Calculations on Al2InPAs2 (space group #12) with HSE yield an electronic DOS in a window of about ±0.4 eV centered on the Fermi energy of 0.283 states/eV per atom.